{"compound": "ZnAlON", "space_group": "Pmc21", "method": "DFT (r2SCAN)", "band gap pressure coefficient [meV/GPa]": 26.3, "theoretical dE_g/d ln V [eV]": -4.53, "theoretical V(∂E_g^dir/∂V) [eV]": -4.87, "B [GPa]": 172}
{"compound": "monoclinic LiTa₃O₈", "space_group": "P2₁/c, #14", "method": "DFT (r2SCAN)", "band gap pressure coefficient [meV/GPa]": 13.9, "theoretical dE_g/d ln V [eV]": -1.66, "theoretical V(∂E_g^dir/∂V) [eV]": -1.82, "B [GPa]": 120}
{"compound": "orthorhombic BaV₁₀O₁₅", "space_group": "Cmce, #64", "method": "r²SCAN+U", "band gap pressure coefficient [meV/GPa]": -2.4, "theoretical dE_g/d ln V [eV]": 0.42, "theoretical V(∂E_g^dir/∂V) [eV]": 0.21, "logarithmic derivative of the magnetic moment with respect to volume": 0.34, "B [GPa]": 175}
{"compound": "MgAl2S4", "space_group": "Fd-3m", "method": "DFT (r2SCAN)", "band gap pressure coefficient [meV/GPa]": 2.2, "theoretical dE_g/d ln V [eV]": -0.19, "theoretical V(∂E_g^dir/∂V) [eV]": -0.12, "B [GPa]": 87.5}
{"compound": "Al2(CN2)3", "space_group": "R-3c", "method": "DFT (r2SCAN)", "band gap pressure coefficient [meV/GPa]": 7.0, "theoretical dE_g/d ln V [eV]": -0.66, "theoretical V(∂E_g^dir/∂V) [eV]": 0.00, "B [GPa]": 95.3}
{"compound": "orthorhombic LaScS₃", "space_group": "Pnma, #62", "method": "DFT (r2SCAN)", "band gap pressure coefficient [meV/GPa]": -14.4, "theoretical dE_g/d ln V [eV]": 1.09, "theoretical V(∂E_g^dir/∂V) [eV]": 1.09, "B [GPa]": 75.8}
{"compound": "monoclinic Ca₂YNbO₆", "space_group": "Pc, #7", "method": "DFT (r2SCAN)", "band gap pressure coefficient [meV/GPa]": 11.1, "theoretical dE_g/d ln V [eV]": -1.39, "B [GPa]": 125}
{"compound": "tetragonal Ca₂FeAsO₆", "space_group": "P4mm, #99", "method": "r²SCAN+U", "band gap pressure coefficient [meV/GPa]": 30.0, "theoretical dE_g/d ln V [eV]": -2.43, "theoretical V(∂E_g^dir/∂V) [eV]": -2.52, "logarithmic derivative of the magnetic moment with respect to volume": 0.14, "B [GPa]": 80.8}
{"compound": "MgV4O10·4H2O", "space_group": "P-1", "method": "r²SCAN+U", "band gap pressure coefficient [meV/GPa]": -6.8, "theoretical dE_g/d ln V [eV]": 0.25, "theoretical V(∂E_g^dir/∂V) [eV]": 0.16, "logarithmic derivative of the magnetic moment with respect to volume": 0.04, "B [GPa]": 37.0}
{"compound": "monoclinic Ca₂CrVO₇", "space_group": "Cm, #8", "method": "r²SCAN+U", "band gap pressure coefficient [meV/GPa]": -5.0, "theoretical dE_g/d ln V [eV]": 0.38, "theoretical V(∂E_g^dir/∂V) [eV]": 0.17, "logarithmic derivative of the magnetic moment with respect to volume": 0.18, "B [GPa]": 77.1}
{"compound": "monoclinic BaCuScSe₃", "space_group": "P2₁/m, #11", "method": "r²SCAN+rVV10", "band gap pressure coefficient [meV/GPa]": -19.8, "theoretical dE_g/d ln V [eV]": 1.04, "theoretical V(∂E_g^dir/∂V) [eV]": 0.47, "B [GPa]": 52.8}
{"compound": "rhombohedral BiInF₆", "space_group": "R3̄, #148", "method": "DFT (r2SCAN)", "band gap pressure coefficient [meV/GPa]": 78.4, "theoretical dE_g/d ln V [eV]": -0.52, "theoretical V(∂E_g^dir/∂V) [eV]": 0.05, "B [GPa]": 6.6}